With r2SCAN, we obtain for copper platinum sulfide (CuPt₄S₈) in R3̄m, #166 an average Bader charge of Cu of 0.62 e, an average Bader charge of Pt of 0.52 e and an average Bader charge of S of -0.33 e.